Simulation summary

## Co9Ga8Sn2 (P4/mmm)
r²SCAN results
energy above the lowest-energy combination of other phases: 45 meV/atom
N(EF): 0.30 per eV per atom

## HoGeTe3 (R-3, No. 148)
HSE results
remark: 4f levels left out
calculated smallest valence-to-conduction band separation at the same k-point: 1.61 eV
calculated SOC-corrected band gap: 1.05 eV

## LiMg2Cd2AlTe6 (C222), (101) surface
HSE06, as a correction to r²SCAN+rVV10 results
ionization energy of the lowest-energy surface (HSE06): 6.10 eV
HSE06 electron affinity: 3.40 eV

## Mn2CoAs3 (01-18) surface (R-3m, No. 166)
r²SCAN results
surface energy γ: 0.92 J m⁻²

## HfGe4O10 (C2/m, No. 12)
GGA-PBEsol results
E_f: -2.04 eV atom⁻¹

## half-Heusler TiCoAs (F-43m, No. 216)
r²SCAN results
atomic volume: 14.4 Å³ per atom

## ScHfAsS2 (R-3m), element: S
r²SCAN+D4 results
surface sulfur vacancy formation energy: 3.34 eV

## NaAlS2 (R-3m)
r²SCAN+rVV10, without spin-orbit coupling, at 300 K results
electron density-of-states effective mass: 1.01 m0
hole density-of-states effective mass: 5.75 m0